Computed values

| Crystal | Space group | Theory | Calculated band gap E<sub>g</sub> [eV] |
|---|---|---|---|
| Cu2CdTiTe4 | I-42m | r2SCANh | 1.1 |